DFT results

Within PBEsol, the (100) facet of Hf₂Ga₅ [P4/mbm] (slab thickness = 9.3 Å) is found to have an electronic density of states near the Fermi level (within about 0.2 eV) of 0.741 states/eV per atom.